Crystal  Space group  Theory  Result  experiment
SrCa3Sb4S8F4  P1  r2SCAN  mass per unit volume 3.85 g cm⁻³; E_compound − E_competing phases 3 meV atom⁻¹; E_coh per atom 4.20 eV/atom  -
LiNi2O4  Fd-3m  r2SCAN  mass per unit volume 4.87 g cm⁻³; E_compound − E_competing phases 20 meV atom⁻¹; E_coh per atom 4.50 eV/atom; density of states at the Fermi level 0.47 per eV per atom  -
MnTe  Pm-3m  r2SCAN  mass per unit volume 6.62 g cm⁻³; E_compound − E_competing phases 599 meV atom⁻¹; E_coh per atom 2.76 eV/atom; density of states at the Fermi level 0.42 per eV per atom  MnTe (P63/mmc): cohesive energy 585 kJ/mol (heats of formation); MnTe (hexagonal, P63/mmc): density 6 g/cm³ (298 K)
CaNi2O4  Pbcm  r2SCAN  mass per unit volume 5.25 g cm⁻³; E_compound − E_competing phases 25 meV atom⁻¹; E_coh per atom 4.95 eV/atom  -
NaSbTeO6  P321  r²SCAN+rVV10  mass per unit volume 5.65 g cm⁻³; E_compound − E_competing phases 15 meV atom⁻¹; E_coh per atom 4.12 eV/atom  -
NaBa2Ge2  P4/mbm  r2SCAN  mass per unit volume 4.22 g cm⁻³; E_compound − E_competing phases 77 meV atom⁻¹; E_coh per atom 3.08 eV/atom; density of states at the Fermi level 0.59 per eV per atom  -
BaPt4Sn6P6  R-3  r2SCAN  mass per unit volume 8.68 g cm⁻³; E_compound − E_competing phases -7 meV atom⁻¹; E_coh per atom 4.43 eV/atom; density of states at the Fermi level 0.00 per eV per atom  -
Mo2ReSi  P42/mmc  PBEsol  mass per unit volume 11.86 g cm⁻³; density of states at the Fermi level 0.52 per eV per atom  -
CuCd2GaS4  Cm  r2SCAN  mass per unit volume 4.62 g cm⁻³; E_compound − E_competing phases 74 meV atom⁻¹; E_coh per atom 3.27 eV/atom  -
B2 ScPt  Pm-3m  revTPSS  mass per unit volume 11.42 g cm⁻³; density of states at the Fermi level 0.61 per eV per atom  -
La2CuAlO6  R-3  r²SCAN+U  mass per unit volume 6.82 g cm⁻³; E_compound − E_competing phases 50 meV atom⁻¹  -
tetragonal Sr2MgTeO6  -  r2SCAN  mass per unit volume 5.65 g cm⁻³; E_compound − E_competing phases -64 meV atom⁻¹; E_coh per atom 5.01 eV/atom  -